Simulation summary

At the one-shot HSE06 on r²SCAN+rVV10 orbitals and geometries level, a free-standing (111) slab of nonpolar orthorhombic (Pbcn) Hf0.5Zr0.5O2 with 5 cation layers (orientation referred to a 4.9 × 5.7 × 5.2 Å cell, alternate Hf and Zr planes, in-plane dimensions relaxed with areas kept as cut, clean slab) (remark: not checked against measurements) shows an energy of the crystal that it was cut from relative to the bulk monoclinic (P21/c) phase of 82.2 meV per cation.
According to LDA on r²SCAN+rVV10 geometries, an unsupported 8-cation-layer (011) slab cleaved from ferroelectric o-ZrO2 (Pca21) (P ∥ c, 1 × (O → NH) per face, 38 Å² cell) (remark: not checked against measurements) has an energy of the crystal that it was cut from relative to the bulk monoclinic (P21/c) phase of 40.1 meV per cation.